First-principles data

crystal & space group & case & functional & root-mean-square displacement of Pt along one axis at 298 K by a learned potential [Å] \\
\hline
orthorhombic MgPtAl2 & Cmcm & element: Pt & PET-MAD, harmonic, on a structure that the potential relaxed and DFT didn't & 0.085 \\